DFT results

Formula, Symmetry, System, Theory, Result
CaWO4, I41/a, (001) surface, r2SCAN meta-GGA, semi-local DFT electron affinity (EA) 3.20 eV; ionization energy (IE) calculated with a semilocal XC functional 7.92 eV
β-ZrSi, -, -, r2SCAN meta-GGA, K_0 150 GPa
ZrTe₄(110) slab, P4/mcc, -, r2SCAN+rVV10, specific surface energy 0.28 J/m^2
PbSc₃C(310) slab, Pm3̄m, -, r2SCAN+rVV10, specific surface energy 1.80 J/m^2